acetone adsorbed on bare RuO2(110), coverage 0.85 per nm², intact
functional: vdW-DF2
length of the shortest adsorbate-to-surface O-Ru bond: 2.18 angstrom

tBuCOOH adsorbed on Ru(0001), with a quarter layer of O in hcp hollows (2×2), coverage 0.99 per nm², intact
functional: rev-vdW-DF2
length of the shortest adsorbate-to-surface O-Ru bond: 2.12 angstrom